Simulation summary

When a Ga atom (bonded to 4 O; 3.38 Å from the defect) at an O vacancy holding one H (charge -1; as H on metal; the missing O was bonded to 1 In, 2 Ga and 1 Zn; nearest metals Ga at 2.0 Å, Zn at 2.0 Å, Ga at 2.2 Å, In at 2.4 Å and Zn at 3.3 Å) in InGaZnO₄ in the amorphous state is calculated with DFT (r2SCAN) (remark: not checked against measurements; a learned potential made the glass; it may ionize in a larger cell; metals trap two of the electrons, and in HSE06 such forms are almost never as stable as charge +1; without the cell's charged background, about 0.2 eV higher per unit of positive charge; with the core hole its sign may differ), the initial-state Ga 1s core-level binding energy shift relative to the Ga average in the defect-free film is -0.21 eV and the change in the atom's initial-state Ga 1s binding energy on introducing the defect is -0.07 eV.